Computed values

| Compound | Symmetry | System | Functional | Remark | Result |
|---|---|---|---|---|---|
| amorphous In-Ga oxide (In:Ga = 1:5) | - | Ga atom (bonded to 5 O at 1.90 to 2.03 Å) (the higher in coupling of 2 such), defect-free, quenched sample 3 | HSE06 on r2SCAN geometries | such values missed their lab check; a learned potential made the glass | C_Q (e²qQ/h) of ⁷¹Ga -15.3 MHz |
| AlN | - | Sc–Si complex (Sc_Al–Si_Al), charge 0, spin 1/2, about C1 symmetry, nucleus: Al with 4 N at 1.86 to 1.91 Å, 5.29 Å from the atom with the most spin | DD-PBE0 on HSE06 geometries | the isotropic part lacks core polarization | isotropic component of the aluminum-27 hyperfine interaction 31.3 MHz; ²⁷Al dipolar hyperfine coupling b (A_∥ = a_iso + 2b) 1.53 MHz |
| tetragonal W2N of β-Mo2N type, bare (001) surface | - | ordered monolayer of the thiol C12H26S (R-SH → RS* + ½ H2, R = dodecyl), 3.64 molecules/nm², 2 per cell | rev-vdW-DF2 | not checked against measurements; the uncoated surface has a lower, rebuilt form | per-molecule reaction energy ΔE_r (from the uncoated surface and gaseous reactant, ΔE_r < 0 favorable) -3.19 eV; area-normalized reaction energy with respect to the uncoated substrate and the vapor (negative values favorable) -11.6 eV/nm² |
| non-crystalline In–Ga–Zn oxide with [In]:[Ga]:[Zn] = 4:1:1 | - | O atom (neighbours In at 2.07 Å (which has 5 O), In at 2.14 Å (4 O), In at 2.20 Å (6 O); 2.36 Å from the defect) at an O vacancy (charge +2; the missing O was bonded to 4 In; nearest metals In at 2.2 Å, In at 2.5 Å, In at 2.5 Å, In at 2.6 Å and In at 3.1 Å), broadened by 1 eV, energy scale aligned to the experimental peak of ZnO | r2SCAN with a full core hole | such values missed their lab check; a learned potential made the glass | photon energy at which the O K-edge absorption cross section first reaches 0.25 Mb 531.28 eV; absorption-weighted mean photon energy ⟨E⟩ at the O K edge from 528 to 548 eV 538.13 eV; 1st peak energy in O K-XANES (of 4 peaks) 533.7 eV; O K-edge NEXAFS peak energy (2nd peak out of 4) 536.6 eV; O K-edge XAS peak energy E_peak (3rd of 4) 538.8 eV; O K-edge NEXAFS peak position (4th of 4) 547.0 eV |
| perovskite SrTiO3:Ba (4 Ba_Sr per 8 f.u.) | - | one quasi-random cell, (111) film at 0% biaxial strain, space group Cc, pseudocubic axes a ≤ b ≤ c, single domain at 0 K and fixed strain | DFT (LDA) | the same calculation in r2SCAN+rVV10 missed its lab check; for one orientation of the dopants; seems to include a switch that may be irreversible; the cell is polar, so this may be a frozen ferroelectric's response; r2SCAN+rVV10 missed a lab check of how strain shifts anatase's soft mode; omits the quantum motion that keeps real SrTiO3 non-polar | out-of-plane polarization change ΔP_⊥ under a field of 1 MV/cm applied in the softer sense 35.26 μC cm⁻²; volumetric energy storage density (ESD) at 1 MV/cm across the film thickness in the softer bias polarity 4.85 J/cm³ |
| adsorbed Al(CH3)Cl on Al-terminated Al3Ta(110) carrying 9.3 pre-adsorbed C per nm² | - | surface cell area 1.4 nm² | rev-vdW-DF2 | the surface itself rearranges; the layer rearranges into a higher form than its reference, and a lower one may exist; an adsorbed state may be short-lived; the layer has a lower arrangement that the search missed; the search may have missed a lower arrangement of the layer; may include a further rebuilding of the surface | work function shift upon adsorption 0.21 eV; upper end of the adsorbate's harmonic vibrational spectrum 3018 cm^-1 |
| alpha-Al2O3 | - | Rh atom occupying an Al lattice site, charge -1, spin 1/2, about C1 symmetry, nucleus: Rh with 6 O at 2.03 to 2.21 Å, part of the defect and with the most spin | r2SCAN on HSE06 geometries | - | site spin magnetisation (Voronoi-cell integration) 0.767 electrons |
| RuTi | Pm-3m | Ir on Ti's site | PBEsol on r2SCAN geometries | not checked against measurements | solution energy of Ir relative to bulk Ir and bulk Ti 2.52 eV |
| non-crystalline In–Ga–Zn oxide with [In]:[Ga]:[Zn] = 3:1:1 | - | O atom (bonded to 3 In; 3.61 Å from the defect) at an O vacancy holding two H (charge +2; as one H on metal and a hydroxyl; the missing O was bonded to 3 In and 1 Zn; nearest metals In at 2.1 Å, In at 2.2 Å, Zn at 2.7 Å, In at 2.7 Å and Zn at 2.9 Å) | HSE06 on r2SCAN geometries | such values missed their lab check; a learned potential made the glass | NQCC C_Q for ¹⁷O 6.14 MHz |
| non-crystalline In–Ga–Zn oxide with [In]:[Ga]:[Zn] = 4:2:3 | - | In atom (with a share of the trapped electrons; neighbours O at 2.13, 2.17 and 2.25 Å; nearest metal In at 2.95 Å; 1.88 Å from the defect) at an O vacancy with one H 3.5 Å away (charge -1; as H on metal; the missing O was bonded to 3 In and 1 Zn; the metals nearest to the vacant site are In at 1.9 Å, In at 2.2 Å, In at 2.2 Å, In at 2.4 Å and Zn at 2.9 Å) | LAK on r2SCAN geometries | such values missed their lab check, which had only other elements; a learned potential made the glass; it may ionize in a larger cell; metals trap two of the electrons, and in HSE06 such forms are almost never as stable as charge +1 | quadrupole coupling constant C_Q of ¹¹⁵In -237 MHz; electric field gradient asymmetry parameter 0.58 |
| reconstructed hydroxylated tetragonal SrTiO3(001), SrO-terminated, with OH bridging two Sr and lattice OH, after replacing 5.0 OH per nm² by Br | - | 1.21 nm² surface cell | r2SCAN+rVV10 | a rebuilt layer, which a real surface needn't reach | initial mean Bader charge of surface Ti later bonded to 1 added Br 2.33 e; average Bader charge on surface Ti atoms with 1 added Br, after surface modification 2.27 e; average initial length of the Ti–O back bonds left unbroken by the modification, for surface Ti atoms that bond to 1 added Br 1.930 angstrom; mean d(Ti–O) of intact back bonds, post-modification, surface Ti with 1 added Br 1.914 angstrom |
| O_i near the Al2O3/GaAs(001) interface with Ga termination | - | 8.1 Å into the GaAs from interface 2, the lower cation-terminated (001) face of GaAs against Al2O3, bonded to 1 As + 1 Ga at charge 0, bonded to 4 Ga at charge -2 | DFT-r2SCAN | one site in one model; shallow levels aren't counted | defect charge q stable over the whole GaAs bandgap 0.00 e |
| 4H-SiC | P63mc | B on C's site next to Si on C's site, 4H polytype, charge 0, spin 1/2, on the quasi-cubic site of C and the quasi-cubic site of C, about C1 symmetry, nucleus: B with 4 Si at 1.92 to 1.98 Å, part of the defect and with the most spin | DFT-HSE06 | in a test radical the isotropic part was over 25% off the all-electron value | boron-11 hyperfine tensor eigenvalue closest to zero 3.98 MHz; ¹¹B principal hyperfine component A_2 (intermediate in magnitude) 5.28 MHz; ¹¹B principal hyperfine component A_zz (largest in magnitude) 53.5 MHz; core contribution to A_iso(¹¹B) -21.6 MHz |
| adsorbate-free β-phase Ga2O3(010) | - | ordered monolayer of the alcohol C8H18O (R-OH → RO* + H*, R = octyl, H* on a surface anion) | rev-vdW-DF2 | this kind of calculation missed its lab check; at one density or more, includes a rearrangement of the surface | grafting density σ with minimum energy per molecule (σ = 1.46, 2.91 or 4.37) 1.46 molecules/nm² |
| monoclinic ZrO2 | P21/c | La–Ta complex (La_Zr–Ta_Zr), charge -1, spin 1/2, about C1 symmetry, nucleus: O with 1 Ta at 2.04 Å and 2 Zr at 2.10 to 2.15 Å, 2.04 Å from the atom with the most spin | r2SCAN on HSE06 geometries | in a test radical the isotropic part was over 25% off the all-electron value | isotropic part of the ¹⁷O hyperfine tensor 0.21 MHz; electron–nuclear dipolar coupling constant T for ¹⁷O (A∥ = A_iso + 2T) -2.44 MHz |
| non-crystalline In–Ga–Zn oxide with [In]:[Ga]:[Zn] = 1:2:1 | - | Ga atom (bonded to 4 O; 3.71 Å from the defect) at interstitial H (charge -1; as a hydroxyl; nearest metals In at 2.5 Å, Zn at 2.6 Å, In at 2.7 Å, In at 2.7 Å and Zn at 2.8 Å) | LAK on r2SCAN geometries | such values missed their lab check; a learned potential made the glass; it may ionize in a larger cell; metals trap two of the electrons, and in HSE06 such forms are almost never as stable as charge +1; includes a lasting rearrangement of the glass | C_Q (e²qQ/h) of ⁷¹Ga 21.5 MHz |